harmonic transition-state theory on optB88-vdW//rev-vdW-DF2 gives the elementary step HCHO* → HCO* + H* on F-covered Ir(111) with 13.6 preadsorbed F atoms per nm² (simulation cell of 1.03 nm² in the surface plane) (remark: the same calculation in rev-vdW-DF2 missed its lab check on clean surfaces' barriers) a 200 °C forward rate constant, log10(k/s⁻¹) of 5.6, a 300 °C forward rate constant, log10(k/s⁻¹) of 6.7, a 400 °C forward rate constant, log10(k/s⁻¹) of 7.6 and a log10 of the site-normalized backward rate constant in s⁻¹ at unit coverages, 300 °C of 4.7. harmonic transition-state theory on optB88-vdW//rev-vdW-DF2 gives the surface reaction CH₃CH₂I_ads → CH₂CH₂I_ads + H_ads on single-crystal Ru(0001) (remark: the same calculation in rev-vdW-DF2 missed its lab check on barriers; the saddle is mainly another motion than the bond's breaking; a reactant or product has no intact minimum; further bonds break past the saddle) a 200 °C forward rate constant, log10(k/s⁻¹) of 12.5, a 300 °C forward rate constant, log10(k/s⁻¹) of 12.6, a 400 °C forward rate constant, log10(k/s⁻¹) of 12.7 and a log10 of the reactive sticking coefficient at 300 °C of 0.0.